First-principles data

[HSE06] La3ONSe2 in C2/m: heat of formation = -2.5 eV/atom
[PBEsol] cubic Ti₃AuN in Pm3̄m: heat of formation = -1.1 eV/atom
[PBEsol] tetragonal Li₃Cu₂P₂ in P4̄m2: heat of formation = -0.5 eV/atom
[r²SCAN] cubic RuPo₂ in Pa3̄: heat of formation = 0.0 eV/atom
[r²SCAN] trigonal SrZn₂N₂ in P3̄m1: heat of formation = -0.4 eV/atom
[r²SCAN+rVV10] rhombohedral P₃NS₃ in R3: heat of formation = -0.1 eV/atom
[r²SCAN] orthorhombic BaPdGa₃ in Cmcm: heat of formation = -0.6 eV/atom
[r²SCAN+rVV10] orthorhombic SmSCl in Pmmn: heat of formation = -2.5 eV/atom
[r²SCAN+rVV10] Pd2Hg in Immm: heat of formation = -0.2 eV/atom
[r²SCAN] Ca2RuH6 in Fm-3m: heat of formation = -0.7 eV/atom
[r²SCAN] PbTiF6 in R-3: heat of formation = -3.3 eV/atom
[r²SCAN+U] triclinic Li₃CoO₄ in P1̄: heat of formation = -1.6 eV/atom
[r²SCAN+rVV10] tetragonal K₄AgBr₅ in I4/m: heat of formation = -1.6 eV/atom
[r²SCAN+rVV10] Ra3SnS4 in R3m: heat of formation = -1.9 eV/atom
[PBEsol] AlB2-type YB2 in P6/mmm: heat of formation = -0.6 eV/atom
[r²SCAN+rVV10] tetragonal Cs₂PbClF₃ in I4mm: heat of formation = -2.6 eV/atom